Sc2TiPt3 (Immm) was studied in PBEsol, where its volume per atom equals 17.2 Å^3/atom.
tetragonal MnAgAs (P4/nmm) was studied in r2SCAN+rVV10, where its volume per atom equals 18.9 Å^3/atom.
Within r2SCAN, cubic KPtP (P213) is found to have a volume per atom of 22.4 Å^3/atom.
Within r2SCAN, FeNbN2 (P63/mmc) is found to have a volume per atom of 10.0 Å^3/atom.
Within HSE06, cubic Ba2HfSnO6 (Fm-3m) is found to have a volume per atom of 14.2 Å^3/atom.
orthorhombic CaIn7Sn (Fmm2) was studied in r2SCAN, where its volume per atom equals 26.6 Å^3/atom.
Within r2SCAN, tetragonal Pa2Ni (I4/mcm) is found to have a volume per atom of 20.3 Å^3/atom.
tetragonal CaRhH2 (P4/mmm) was studied in r2SCAN, where its volume per atom equals 11.4 Å^3/atom.